DFT results

formula & case & functional & remark & result \\
\hline
OH-terminated SiO2(101) (α-cristobalite, single silanols, 4.9 OH nm⁻²) & etch step (*O)3SiF + HF(g) + H2O(g) → (*O)2SiF2 + *OH + H2O(g) (HF breaking the Si-O back bond, with H2O as the proton's relay; biaxially strained by +2%), 1.70 nm² supercell & rev-vdW-DF2//r²SCAN+rVV10 & not checked against measurements & co-adsorption energy of both molecules before reaction (negative if bound) -1.25 eV; reaction energy (from the separated reactants to the separated products) 0.02 eV; reaction energy (from the separated reactants to the separated products, at the best site found) -0.34 eV; reaction energy (from the separated reactants to the adsorbed products, before desorption) -0.54 eV \\
β-Si3N4(0001) with surface densities of 6.0 NH2/nm² and 6.0 NH/nm² & etch step (*N)2(*NH)Si(NH2) + HF(g) + H2O(g) → (*N)(*NH)SiF(NH2) + *NH + H2O(g) (HF breaking the Si-N back bond (to *N), with H2O as the proton's relay), surface unit cell of 1.50 nm² & HSE06-D3(BJ)//r²SCAN+rVV10 & not checked against measurements & co-adsorption energy of both molecules before reaction (negative if bound) -1.37 eV; reaction energy (from the separated reactants to the separated products) 0.73 eV; reaction energy (from the separated reactants to the separated products, at the best site found) -0.21 eV; reaction energy (from the separated reactants to the adsorbed products, before desorption) 0.19 eV \\
a-Si2N2O (1.7 NH2 nm⁻², 3.4 OH nm⁻², 3.4 NH nm⁻²) & etch step (*N)(*O)2Si(NH2) + HF(g) + HF(g) → (*N)(*O)2SiF + HF(g) + NH3(g) (HF replacing NH2, with a second HF as the proton's relay), at the silicon atom that originally has 1.63 and 1.64 Å Si-O bonds and 1.71 and 1.72 Å Si-N bonds, losing the 1.71 Å bond, 1.18 nm² per cell & RPBE//r²SCAN+rVV10 & not checked against measurements; one patch of a glass that a learned potential made; one site of one small amorphous model; the surface is metastable, as it has a lower form & co-adsorption energy of both molecules before reaction (negative if bound) -1.01 eV \\
Si(100)-2×1 with the dangling bond of every dimer atom saturated by one H & etch step (*Si)2(*SiH)SiF + HF(g) + H2O(g) → (*Si)(*SiH)SiF2 + *SiH + H2O(g) (HF breaking the Si-Si back bond, with H2O as the proton's relay; doped with As; As in place of a subsurface Si, two bonds from the site), 1.18 nm² supercell & RPBE//r²SCAN+rVV10 & not checked against measurements; a state is metallic, and so sensitive to the k-mesh & co-adsorption energy of both molecules before reaction (negative if bound) -0.28 eV; reaction energy (from the separated reactants to the separated products, at the best site found) -0.30 eV \\